Formula; Symmetry; Case; Theory; Result; experimental value
PdPtS4; P2/m; -; rev-vdW-DF2; "lattice constant a 4.721 Å; length of lattice vector b 3.585 Å; lattice parameter c 6.224 Å"; -
AlB2-type TiB2; P6/mmm; -; r²SCAN; "lattice constant a 3.025 Å; lattice parameter c 3.222 Å"; a = 3.028, c = 3.228 Å
cubic ZrBaO3; -; point defect Ta_Zr, 25% Ta doping; r²SCAN; "lattice constant a 4.180 Å; average nearest-neighbor distance at the 6-coordinate dopant site 2.026 Å; lattice volume change on a per-atom basis -1.873 %"; -
CoNiAl; P3m1; -; GGA-PBEsol; "lattice constant a 2.600 Å; lattice parameter c 5.845 Å; density 7.018 g/cm3; avg. NN distance rNN 2.459 Å; minimum distance between any two atoms 2.458 Å"; -